We ran r²SCAN molecular dynamics on one impact of a neutral 6.8 eV Xe atom on Pt(111) without adsorbates (incident at 30° from the normal, on a line that passes 1.38 Å from Pt at the top and 1.86 Å from Pt at the top, slab at 0 K) (remark: one trajectory, not a mean) and found that its peak depth of the impinging Xe relative to the slab's highest atom (negative on the vacuum side) is -1.84 Å, its projectile–Pt distance of closest approach is 2.14 Å and its maximum recoil energy of any Pt target atom is 1.81 eV.